Simulation summary

According to r2SCAN+U+V (U and V by linear response), tetragonal vanadium tetrafluoride (VF₄) (I4/mmm) (element: V) has a DFT+U+V bandgap Eg (r2SCAN functional) of 4.62 eV.